First-principles data

1. amorphous In-Zn oxide (In:Zn = 5:1), O atom (bonded to 3 In and 1 Zn; 3.26 Å from the defect) at an O vacancy (charge +2; the missing O was bonded to 4 In; nearest metals In at 2.3 Å, In at 2.7 Å, In at 2.7 Å, In at 2.9 Å and In at 3.5 Å): r²SCAN (remark: such values missed their lab check; a learned potential made the glass; includes a lasting rearrangement of the glass) quadrupole coupling C_Q of ¹⁷O -2.91 MHz, field-gradient asymmetry η 0.73
2. amorphous In-Ga-Zn oxide (In:Ga:Zn = 2:3:1), O atom (bonded to 1 In, 1 Ga and 1 Zn; 2.85 Å from the defect) at an O vacancy (charge +2; the missing O was bonded to 2 In, 1 Ga and 1 Zn; nearest metals In at 2.1 Å, Ga at 2.2 Å, In at 2.3 Å, Zn at 2.6 Å and In at 3.2 Å): r²SCAN (remark: such values missed their lab check; a learned potential made the glass) quadrupole coupling C_Q of ¹⁷O 3.26 MHz, field-gradient asymmetry η 0.25
3. In-Ga-Zn oxide (amorphous, 1:4:1 metal atomic ratio), O atom (bonded to 1 In, 1 Ga and 1 Zn; 2.97 Å from the defect) at an O vacancy holding two H (charge 0; as two H on metals; the missing O was bonded to 1 In, 1 Ga and 2 Zn; nearest metals Zn at 1.9 Å, Zn at 2.0 Å, In at 2.2 Å, Ga at 2.3 Å and Ga at 3.6 Å): HSE06 on r2SCAN geometries (remark: such values missed their lab check; a learned potential made the glass; includes a lasting rearrangement of the glass) quadrupole coupling C_Q of ¹⁷O 5.46 MHz
4. Ga2O3 in the amorphous state, O atom (bonded to 3 Ga at 1.80 to 1.92 Å), defect-free, quenched sample 5: r2SCAN with semicore states (remark: such values missed their lab check; a learned potential made the glass) quadrupole coupling C_Q of ¹⁷O 4.91 MHz
5. In-Ga-Zn oxide (amorphous, 3:2:1 metal atomic ratio), O atom (bonded to 3 In and 1 Ga; 2.55 Å from the defect) at interstitial H (charge +1; as a hydroxyl; nearest metals Ga at 2.4 Å, Zn at 2.4 Å, Zn at 2.6 Å, In at 2.6 Å and In at 2.7 Å): LAK on r2SCAN geometries (remark: such values missed their lab check; a learned potential made the glass; the sign means little, as η is near 1) quadrupole coupling C_Q of ¹⁷O 3.32 MHz
6. amorphous In-Zn-O with In:Zn = 2:1, O atom (bonded to 3 In; to 4 In without the defect; 2.00 Å from the defect) at an O vacancy (charge +2; the missing O was bonded to 3 In; nearest metals In at 2.0 Å, In at 2.0 Å, In at 2.2 Å, In at 3.4 Å and In at 3.4 Å): r²SCAN (remark: such values missed their lab check; a learned potential made the glass) quadrupole coupling C_Q of ¹⁷O 4.57 MHz, field-gradient asymmetry η 0.36
7. amorphous In-Ga-O with In:Ga = 1:5, O atom (bonded to 2 In and 1 Ga; 2.46 Å from the defect) at interstitial H (charge -1; as a hydroxyl; nearest metals Ga at 2.4 Å, In at 2.6 Å, Ga at 2.7 Å, Ga at 2.9 Å and Ga at 2.9 Å): r²SCAN (remark: such values missed their lab check; a learned potential made the glass; metals trap two of the electrons, and in HSE06 such forms are almost never as stable as charge +1) quadrupole coupling C_Q of ¹⁷O 4.97 MHz, field-gradient asymmetry η 0.68
8. In-Ga-Zn oxide (amorphous, 1:2:1 metal atomic ratio), O atom (bonded to 3 Ga and 1 Zn; 3.06 Å from the defect) at an O vacancy (charge +2; the missing O was bonded to 2 Ga and 1 Zn; nearest metals Ga at 2.5 Å, Zn at 2.7 Å, Ga at 2.7 Å, Ga at 2.9 Å and Ga at 3.1 Å): HSE06 on r2SCAN geometries (remark: such values missed their lab check; a learned potential made the glass) quadrupole coupling C_Q of ¹⁷O 3.14 MHz